Rb2HgZn2Se4 (C2/m, monoclinic) by r2SCAN+rVV10 → m_h* (∥ b) 0.28 m_e, hole band mass in a direction inclined at 8° to [001] 6.0 m_e, m_h at 8° to the (100) plane normal 15 m_e